amorphous Al2O3 with 7.2 OH per nm², H2 adsorbed on a full inhibitor layer of benzotriazole (bound by benzotriazole + OH* → C6H4N3* + H2O; 3.6 per nm²), 1.11 nm² cell, gas at 10 Pa
functional: transition-state theory on HSE06-D3(BJ)//r2SCAN+rVV10
remark: r2SCAN+rVV10 missed its lab check on layers' densities and losses; includes a surface proton's move; one patch of a glass that a learned potential made; the slab has a lower form
log10(equilibrium coverage) of the molecularly adsorbed species at 250 °C, as a fraction of sites and with reactions neglected: -8.0

amorphous SiO₂ surface with an OH density of 4.1 nm⁻², acetylacetone (enol) adsorbed, 1.45 nm² cell, gas at 10 Pa
functional: transition-state theory on HSE06-D3(BJ)//r2SCAN+rVV10
remark: not checked against measurements; one patch of a glass that a learned potential made; the slab has a lower form
log10(equilibrium coverage) of the molecularly adsorbed species at 250 °C, as a fraction of sites and with reactions neglected: -3.3

bare TiN(100) slab, bis(tert-butylimido)bis(dimethylamido)molybdenum adsorbed on a full inhibitor layer of ethanol (bound by EtOH → C2H5O* + ½ H2; 6.7 per nm²), 1.78 nm² cell, gas at 10 Pa
functional: transition-state theory on optB88-vdW//r2SCAN+rVV10
remark: not checked against measurements; with estimated vibrations
log10(equilibrium coverage) of the molecularly adsorbed species at 250 °C, as a fraction of sites and with reactions neglected: -8.3

W (110), bare, MoF6 adsorbed on a full inhibitor layer of trimethoxy(propyl)silane (bound by Si(nPr)(OMe)3 → SiC5H13O2* + CH2O* + ½ H2; 2.0 per nm²), less one molecule per cell,, 1.48 nm² cell, gas at 10 Pa
functional: transition-state theory on rev-vdW-DF2//r2SCAN+rVV10
remark: not checked against measurements; the reference layer relaxed to a lower form; with estimated vibrations
log10(equilibrium coverage) of the molecularly adsorbed species at 400 °C, as a fraction of sites and with reactions neglected: 0.0

Mo (110), bare, pentakis(dimethylamido)tantalum adsorbed, 1.12 nm² cell, gas at 10 Pa
functional: transition-state theory on r2SCAN+rVV10
remark: the adsorbed molecule has a nearly broken bond
log10(equilibrium coverage) of the molecularly adsorbed species at 250 °C, as a fraction of sites and with reactions neglected: 0.0

Cu (111), bare, SiH2I2 adsorbed on a full inhibitor layer of aniline (bound by aniline → C6H6N* + ½ H2; 5.4 per nm²), less one molecule per cell,, 1.48 nm² cell, gas at 10 Pa
functional: transition-state theory on r2SCAN+rVV10
remark: not checked against measurements; with estimated vibrations
log10(equilibrium coverage) of the molecularly adsorbed species at 400 °C, as a fraction of sites and with reactions neglected: -11.1

a-Si₃N₄ slab terminated by NH₂ (4.3 nm⁻²) and NH (4.3 nm⁻²), (cyclopentadienyl)tris(dimethylamido)hafnium adsorbed on a full inhibitor layer of methanesulfonic acid (bound by MeSO3H + NH2* → CH3SO3* + NH3; 3.4 per nm²), 1.16 nm² cell, gas at 10 Pa
functional: transition-state theory on optB88-vdW//r2SCAN+rVV10
remark: not checked against measurements; one patch of a glass that a learned potential made; the slab has a lower form; with estimated vibrations
log10(equilibrium coverage) of the molecularly adsorbed species at 250 °C, as a fraction of sites and with reactions neglected: -6.2

bare Ru(0001), (2,4-dimethylpentadienyl)(ethylcyclopentadienyl)ruthenium adsorbed on a full inhibitor layer of acetylacetone (enol) (bound by Hacac → C5H7O2* + ½ H2; 2.5 per nm²), less one molecule per cell,, 1.57 nm² cell, gas at 10 Pa
functional: transition-state theory on optB88-vdW//r2SCAN+rVV10
remark: not checked against measurements; with estimated vibrations
log10(equilibrium coverage) of the molecularly adsorbed species at 250 °C, as a fraction of sites and with reactions neglected: -4.6